DFT results

trigonal Zr2NS2 [P-3m1, No. 164] by r2SCAN -> magnetic moment 0.00 μB/atom
tetragonal Sr2YS3 [I4/mmm, No. 139] by r2SCAN+rVV10 -> magnetic moment 0.00 μB/atom
rhombohedral ZnSn(BO3)2 [R-3, No. 148] by r2SCAN+rVV10 -> magnetic moment 0.00 μB/atom
tetragonal Na2AlThHO4 [I4/mcm, No. 140] by PBEsol -> magnetic moment 0.00 μB/atom
Ac2GaN3 [Pnma] by r2SCAN+rVV10 -> magnetic moment 0.00 μB/atom
monoclinic Sr2Pd2In [C2/c, No. 15] by r2SCAN+rVV10 -> magnetic moment 0.00 μB/atom
trigonal Zr3Be4Si2 [P-3m1, No. 164] by r2SCAN (remark: the magnetic order is undecided) -> magnetic moment 0.00 μB/atom
triclinic Ba4Sr4Y4Al3SiO17N2F [P1, No. 1] by r2SCAN -> magnetic moment 0.00 μB/atom
monoclinic AgV2O6 [C2/c, No. 15] by r2SCAN+U -> magnetic moment 0.00 μB/atom
Pd2CuGa [P4/mmm] by r2SCAN -> magnetic moment 0.00 μB/atom
monoclinic CoPdSn2Te2 [P2_1/c, No. 14] by r2SCAN -> magnetic moment 0.00 μB/atom
rhombohedral NiPtO3 [R3c, No. 161] by r2SCAN+U -> magnetic moment 0.00 μB/atom
rhombohedral Hf12PN15 [R3, No. 146] by r2SCANh -> magnetic moment 0.00 μB/atom
orthorhombic Rh2TlAs2 [Amm2, No. 38] by r2SCAN -> magnetic moment 0.00 μB/atom
cubic Co7Al [Fm-3m, No. 225] by r2SCAN -> magnetic moment 1.46 μB/atom
orthorhombic Sc17InTe9S18 [Imm2, No. 44] by HSEsol -> magnetic moment 0.00 μB/atom
Ti4SiC3 MAX phase by r2SCAN -> magnetic moment 0.00 μB/atom
orthorhombic Mn2TiTe4 [Pnma, No. 62] by r2SCAN (remark: the magnetic order is undecided) -> magnetic moment 0.00 μB/atom
BiO2 [Pnna] by HSE06 -> magnetic moment 0.00 μB/atom
alpha-Sn [Fd-3m, No. 227] by r2SCAN+rVV10 -> magnetic moment 0.00 μB/atom
orthorhombic NbTe2 [Cmcm, No. 63] by optB86b-vdW -> magnetic moment 0.00 μB/atom
orthorhombic Ba8Hf8O23(O2) [Pmmm, No. 47] by r2SCAN -> magnetic moment 0.00 μB/atom
monoclinic Sc2Ti6C7 [C2/m, No. 12] by r2SCAN (remark: the magnetic order is undecided) -> magnetic moment 0.06 μB/atom
rhombohedral Ru3Pt2 [R3m, No. 160] by r2SCAN -> magnetic moment 0.00 μB/atom